Calculated properties

A Sb dopant on a C site in B4C in Cm (at the 2a Wyckoff position with 6 B nearest neighbours, average distance 1.74 Å) was studied in G0W0 from r2SCAN + r2SCAN relaxation energies (remark: the host's gap may be too narrow; not converged with the cell's size; not checked against measurements), where its transition level ε(-/+) measured from the VBM equals 2.99 eV.

A Te dopant on an O site in monoclinic Ga2O3 (on O bonded to 3 Ga at 1.91 Å on average, magnetization 1 μB per cell at charge +3 and 0 μB per cell at charge +2) was studied in HSE (remark: one charge is never the lowest (negative U)), where its transition level ε(2+/3+) measured from the VBM equals 1.52 eV and its transition level ε(2+/3+) measured down from the CBM equals 2.69 eV.

Y on W's site in free-standing monolayer 2H-WS2 was studied in r2SCAN+rVV10 (remark: such values missed their lab check), where its transition level ε(0/+) measured from the VBM equals -0.13 eV, its transition level ε(0/+) measured down from the CBM equals 2.11 eV, its (+1/0) charge transition level relative to the vacuum level equals -6.08 eV, its transition level ε(-/0) measured from the VBM equals 0.78 eV, its transition level ε(-/0) measured down from the CBM equals 1.19 eV and its (0/-1) charge transition level relative to the vacuum level equals -5.17 eV.

Within r2SCAN with HSE06 band edges, an Ag dopant on an Y site in C-type Y2O3 (at the 8a Wyckoff position with 6 O nearest neighbours, average distance 2.28 Å) (remark: less sure for a partly filled d or f shell; the host's gap may be too narrow) is found to have a transition level ε(+/2+) measured from the VBM of 0.84 eV, a transition level ε(+/2+) measured down from the CBM of 4.81 eV, a transition level ε(0/+) measured from the VBM of 1.27 eV, a transition level ε(0/+) measured down from the CBM of 4.39 eV, a transition level ε(-/0) measured from the VBM of 2.03 eV and a transition level ε(-/0) measured down from the CBM of 3.62 eV.

Within DD-RSH-CAM, a Mo interstitial in ferroelectric LiNbO3 (remark: a lower state may be missing; less sure for a partly filled d or f shell; a charge may not be stable; this method missed its lab check) is found to have a transition level ε(+/2+) measured from the VBM of 5.09 eV, a transition level ε(+/2+) measured down from the CBM of 1.20 eV, a transition level ε(0/+) measured from the VBM of 5.17 eV and a transition level ε(0/+) measured down from the CBM of 1.13 eV.

Within HISS, a Cu dopant on a Ga site in GaN (μ_tot(q = +1) = 3 μB, μ_tot(q = 0) = 2 μB) (remark: this method missed its lab check) is found to have a transition level ε(0/+) measured from the VBM of 0.46 eV and a transition level ε(0/+) measured down from the CBM of 3.60 eV.

An O self-interstitial in bixbyite In2O3 (energetically preferred configuration in each charge state) was studied in HSE (remark: not checked against measurements), where its transition level ε(+/2+) measured from the VBM equals 0.66 eV, its dε(+2/+1)/dP, referenced to the VBM equals -11 meV/GPa and its d[E_C − ε(+2/+1)]/dP equals 48 meV/GPa.

Au on a lattice site complexed with a F interstitial in Si (μ_tot(q = +1) = 1 μB, μ_tot(q = 0) = 2 μB) was studied in HSE (remark: it has rearranged away from the named sites; the spin is unsure), where its transition level ε(0/+) measured from the VBM equals 0.39 eV and its transition level ε(0/+) measured down from the CBM equals 0.75 eV.

An Ag dopant on a Si site in beta-Si3N4 in P6_3/m (energetically preferred configuration in each charge state) was studied in HSE (remark: not checked against measurements), where its transition level ε(2-/-) measured from the VBM equals 1.90 eV, its dε(-1/-2)/dP, referenced to the VBM equals 12 meV/GPa and its d[E_C − ε(-1/-2)]/dP equals 2 meV/GPa.

Within r2SCAN with HSE06 band edges, P on O's site in ceria (CeO2) in Fm-3m (remark: a charge may not be stable; r2SCAN misplaces the host's 4f levels; an unsure finite-size correction; the host's gap may be too narrow; this method missed its lab check) is found to have a transition level ε(5+/7+) measured from the VBM of 2.51 eV, a transition level ε(5+/7+) measured down from the CBM of 1.12 eV, a transition level ε(3+/5+) measured from the VBM of 2.81 eV and a transition level ε(3+/5+) measured down from the CBM of 0.81 eV.

A Ru dopant on a Ta site in LiNbO3-type LiTaO3 was studied in r2SCAN with HSE06 band edges (remark: less sure for a partly filled d or f shell; a charge may not be stable; the host's gap is unsure), where its transition level ε(2+/3+) measured from the VBM equals 1.23 eV, its transition level ε(2+/3+) measured down from the CBM equals 4.20 eV, its transition level ε(+/2+) measured from the VBM equals 1.35 eV, its transition level ε(+/2+) measured down from the CBM equals 4.08 eV, its transition level ε(0/+) measured from the VBM equals 1.57 eV and its transition level ε(0/+) measured down from the CBM equals 3.86 eV.

an extra Cu atom in amorphous AlN (mean over cells' lowest sites) was studied in r2SCAN+rVV10 on r2SCAN geometries (remark: not checked against measurements; a learned potential made the glass; a charge between them is left out, as it didn't stay on the guest), where its transition level ε(-/+) measured from the VBM equals 1.96 eV.

free-standing 2H-MoTe2 monolayer containing Cr_Mo beside V_Te was studied in r2SCAN+rVV10 + SOC (remark: such values missed their lab check), where its transition level ε(2-/-) measured from the VBM equals 1.17 eV, its transition level ε(2-/-) measured down from the CBM equals -0.13 eV and its (-1/-2) charge transition level relative to the vacuum level equals -3.77 eV.

A C interstitial in hexagonal La2O3 in P-3m1 was studied in r2SCAN with HSE06 band edges (remark: r2SCAN misplaces the host's 4f levels; a lower state may be missing; a charge may not be stable; the host's gap may be too narrow), where its transition level ε(-/0) measured from the VBM equals 3.59 eV, its transition level ε(-/0) measured down from the CBM equals 1.69 eV, its transition level ε(2-/-) measured from the VBM equals 3.76 eV and its transition level ε(2-/-) measured down from the CBM equals 1.52 eV.

Within DD-r2SCAN, a H interstitial complexed with a H interstitial in wurtzite BeO (energetically preferred configuration in each charge state) (remark: the pair may not be bound; not checked against measurements) is found to have a transition level ε(0/2+) measured from the VBM of 5.14 eV, a dε(+2/0)/dP, referenced to the VBM of -6 meV/GPa and a d[E_C − ε(+2/0)]/dP of 57 meV/GPa.

Interstitial Mo in alpha-Al2O3 in R-3c was studied in DD-RSH-CAM (remark: a lower state may be missing; less sure for a partly filled d or f shell; an unsure finite-size correction; the carriers may be the host's own; a charge may not be stable; the host's gap may be too wide; the guest may have taken a host atom's site; this method missed its lab check), where its transition level ε(5+/6+) measured from the VBM equals 1.33 eV and its transition level ε(5+/6+) measured down from the CBM equals 8.65 eV.